Computed values

Task: estimate the N12 result for CAsF5N2OSe2 (space group P2_1/c, #14) (lattice fixed to that of CAsF5N2OS2) (remark: doubtful).
Answer: hole effective mass m_h* harmonically averaged over directions 6.458 m₀